Computed values

r2SCAN+rVV10 predicts that titanium vanadium carbide (Ti2V2C3) (R-3m, no. 166) has a net moment of 0.00 μB per atom.